Simulation summary

* gas-phase ion-pair formation e⁻ + Ta(NtBu)H → TaH⁻ + NtBu⁺ (rearranged) + e⁻: CCSD(T)//ωB97X-D3(BJ) (remark: not checked against measurements; a ground state's spin is unsure; lacks the spin-orbit correction) 0 K thermochemical threshold energy 11.55 eV
* monoclinic HfO2 (P21/c, #14), H_O defect, Wyckoff 4e, neighbour shell 3 × Hf + 1 × O, d_avg = 2.19 Å: r2SCAN with HSE06 band edges + a polaron self-interaction correction (remark: a charge may not be stable; such peaks were too low in GaN; this method missed its lab check on levels) luminescence peak if a centre of charge 0 captures a hole radiatively 4.14 eV
* alpha-GaN, vacancy-assisted diffusion of substitutional aluminum on gallium sites, path: the lowest for long-range travel within one plane, charge -3: DFT-PBEsol (remark: a rival form or path lies close; not checked against measurements) lowest principal component of the activation elastic dipole tensor, transition state minus the orientation average of the ground state (positive if the crystal expands) -12.0 eV, second-largest eigenvalue of the migration dipole tensor P_sad − ⟨Pgs⟩, ground state averaged over its orientations, positive sign for dilation -4.4 eV, ΔP_max, largest principal elastic dipole of the transition state after subtracting the orientation-averaged ground-state dipole (positive for dilatation of the crystal) 4.1 eV
* amorphous Ti54C36N10, melt-quenched, atoms at rest: PBEsol + Kubo-Greenwood (remark: the same calculation in r2SCAN missed its lab check on glasses; some light atoms bonded to each other; a learned potential made the glass) residual (temperature-independent) part of the resistivity 234 micro-ohm cm